PBEsol ΔSCF on r2SCAN+rVV10 geometries predicts that a C atom (in C6H18HfN3; bonded to 3 H and N; one of 6 alike) of the adsorbed product of the step O-H* + Hf(NMe2)4 → O-Hf(NMe2)3* + HNMe2 on OH-terminated amorphous HfO2 (6.7 OH nm⁻²) (coverage 0.84 per nm²) (remark: not checked against measurements; one small patch, and a learned potential made the glass; the product may have lower forms) has a core-level C 1s binding-energy shift (relative to C bonded to 3 H and N in gaseous Hf(NMe2)4) of -0.80 eV.
hybrid DFT (HSE06) predicts that a Ge substitutional on Zn in ZnO (zinc monoxide) has a distance from the Ge atom to its nearest neighbour, O (charge +2) of 1.77 Å and a displacement of the Ge atom from the lattice site (charge +2) of 0.01 Å.
DFT (r2SCAN) gives RuAl (Pm-3m) (in shear on (001) along [100], other stresses relaxed) a lowest phonon frequency (over a small supercell's wavevectors without the translations, negative if imaginary, at 14% shear strain) of 1.83 THz.
r2SCAN+rVV10 predicts that a rearranged form of amorphous Al2O3 with OH, after replacing 0.9 OH per nm² by Br (1.11 nm² cell) (remark: one patch of a glass that a learned potential made) has a shift of the vacuum level from the unmodified surface (against the potential deep in the slab) of 0.34 eV.
optB88-vdW//rev-vdW-DF2 gives the Mo(CH2CHCHCH2)(CH2CHCCH2)* fragmentation step giving Mo(CH2CHCHCH2)* + CH2CHCCH2* on an Mo(110) slab (remark: the same calculation in rev-vdW-DF2 missed its lab check; the barrier may be far too high, as the path may not begin at the reactant's lowest pose) an activation barrier from the adsorbed reactant of 1.07 eV.
scalar-relativistic MP2 predicts that the sodium–chromium neutral-atom pair in isolation (lowest electronic state found, relative to the separate atoms) (remark: not checked against measurements) has an interaction energy (0.45 Å apart) of 769.3 eV, an interaction energy (0.5 Å apart) of 555.9 eV, an interaction energy (0.6 Å apart) of 313.0 eV, an interaction energy (0.7 Å apart) of 194.3 eV, an interaction energy (0.8 Å apart) of 129.4 eV and an interaction energy (0.9 Å apart) of 87.23 eV.
r2SCAN+SOC + Boltzmann transport predicts that LiRuIn2 (Fm-3m, cubic) (remark: the same calculation in r2SCAN missed its lab check) has a phonon-limited resistivity at 295 K of 11.8 μΩ cm, a phonon-limited resistivity at 373 K of 15.1 μΩ cm and a phonon-limited resistivity at 673 K of 27.7 μΩ cm.
r2SCAN-D4//ωB97X-D3(BJ) gives the gas-phase dissociation AlMe3(CO) → AlMe2(CO) + CH3 (remark: not checked against measurements) a bond dissociation energy at 0 K of 2.61 eV.
DFT (r2SCAN) gives the bound O–vacancy pair, with the vacancy on the Al site, in CoAl (cobalt monoaluminide) (Pm-3m, cubic) (O next to 1 Co and 4 Al, one Co atom moved from its own site to a site of Al, including the vacancy's formation, O taken from H2O with release of H2, removed Al referred to the pure element) (remark: not checked against measurements; run without spin, though r2SCAN would give the crystal moments; run without spin, though it lies lower with spin) a solution energy (without zero-point energy) of 3.96 eV and a solution energy (with zero-point energy) of 3.74 eV.
PBE0-D3(BJ)//ωB97X-D3(BJ) predicts that the reaction WOCl2(g) + e⁻ → WCl2⁺(g) + O⁻(g) + e⁻ (remark: not checked against measurements; a ground state's spin is unsure) has a thermochemical threshold energy at 0 K of 14.14 eV.
rev-vdW-DF2//r2SCAN+rVV10 gives the etch step *NiF + *F → NiF2(g) (the Ni is an adatom, and takes F from the terrace) on NiAl(110) surface carrying 9.7 F atoms per nm² on its terrace (0.92 nm² cell) (remark: not checked against measurements; its electronic state is in doubt; other bonds change too; the open-shell product is less sure) a desorption energy of the gaseous product of 3.73 eV.
optB88-vdW//rev-vdW-DF2 predicts that the reaction Ru(acac)2(CO)2(g) + 6 NH3(g) → Ru(s) + 6 HCN(g) + 6 CO(g) + 13 H2(g) (acac: acetylacetonate) (remark: this method missed its lab check, putting depositions too far uphill) has an electronic reaction energy of 20.59 eV, a reaction free energy with each gas at 1 bar (200 °C) of 5.31 eV, a reaction free energy with each gas at 1 bar (300 °C) of 2.82 eV and a reaction free energy with each gas at 1 bar (400 °C) of 0.32 eV.
r2SCAN with half a core hole predicts that an O atom (of a hydroxyl; neighbours Ga at 1.89 Å (which has 4 O), Zn at 2.04 Å (5 O); H at 1.005 Å; 1.0 Å from the defect) at interstitial H (charge +1; as a hydroxyl; nearest metals Zn at 2.3 Å, Ga at 2.4 Å, Zn at 2.9 Å, Zn at 3.0 Å and In at 3.0 Å) in amorphous In-Ga-Zn oxide (In:Ga:Zn = 2:1:1) (1 eV broadening, energy scale calibrated to ZnO's measured peak) (remark: such values missed their lab check; a learned potential made the glass; the structure isn't a minimum in HSE06) has an onset of the O K-edge absorption (where the cross-section reaches 0.25 Mb) of 533.57 eV, a centroid of the O K-edge absorption (over 528 to 548 eV) of 540.39 eV, a peak energy of the O K-edge absorption (1st of 2 peaks) of 535.7 eV and a peak energy of the O K-edge absorption (2nd of 2 peaks) of 541.0 eV.
r2SCAN + Boltzmann transport with a constant relaxation time gives SrMgIn3 (I-4m2, tetragonal) (r2SCAN structure) (remark: this method missed its lab check on Hall coefficients for a constant mean free path; so anisotropic that a polycrystal's value can lie far from the mean) an ordinary weak-field Hall coefficient at 295 K (negative if electron-like) (field along a) of 0.788 ×10⁻¹⁰ m³/C, an ordinary weak-field Hall coefficient at 295 K (negative if electron-like) (field along c) of -0.465 ×10⁻¹⁰ m³/C and an ordinary weak-field Hall coefficient at 295 K (negative if electron-like) (averaged over directions) of 0.370 ×10⁻¹⁰ m³/C.
r2SCAN on HSE06 geometries predicts that an O vacancy in quartz-type germanium(IV) oxide (charge +1, spin 1/2, about C1 symmetry, nucleus: O with 2 Ge at 1.74 to 1.76 Å, 1.76 Å from the atom with the most spin) (remark: this charge is never the stable one) has a quadrupole coupling eQVzz/h of ¹⁷O of -7.50 MHz and a net spin on the atom (in its Voronoi cell) of 0.076 electrons.
transition-state theory on HSE06-D3(BJ)//r2SCAN+rVV10 with a CCSD(T) cluster correction predicts that the reaction Si-H* + TiCl4 → Si-TiCl3* + HCl (ligand exchange on a hydrogen-ended surface) on hydrogen-terminated (100) surface of Si0.5Ge0.5 (2×1 reconstruction, one H per dimer atom) (1.22 nm² cell) (remark: not checked against measurements; one random arrangement of the alloy) has a log10 of the rate constant of crossing the barrier in s⁻¹ (from the adsorbed state, 300 °C) of -1.0 and a log10 of the rate constant of crossing the barrier in s⁻¹ (from the adsorbed state, 400 °C) of 1.0.